MnFe2C (space group P2_1/c, #14) by DFT (PBEsol) -> enthalpy of formation -0.08 eV per atom
hexagonal TiB2 by DFT (r2SCAN) -> a 3.025 Å, c-axis lattice parameter 3.223 Å, crystallographic density D_x 4.519 g/cc, average nearest-neighbour interatomic distance 1.956 Å, closest atom–atom distance 1.746 Å; vs experiment: a = 3.024 Å (C32), density = 4520 kg/m³ (hexagonal)